Calculated properties

Crystal & Space group & System & Theory & Remark & Substitutional energy [eV] \\
\hline
monoclinic Ca$_{3}$Ga$_{5}$ & P2$_{1}$/m, No. 11 & Zn$_{Ga}$ defect (site 1 of 3), substituted fraction x = 1/20 & N12 & doubtful: it includes the strain energy of another functional's geometry & 0.54 \\
tetragonal CaWO$_{4}$ & I4$_{1}$/amd, No. 141 & N$_{O}$ defect, substituted fraction x = 1/24 & HSE & - & 5.32 \\
Ti8C5 & R-3m & Si substituting for C (site 3 of 3), 1 in 10 & PET-MAD-S 1.6 (machine-learned potential) & - & 4.03 \\
tetragonal Mg$_{2}$Au$_{9}$Zn & P4/mmm, No. 123 & Ga$_{Au}$ defect (site 1 of 4), substituted fraction x = 1/18 & r²SCAN+SOC & doubtful & 0.09 \\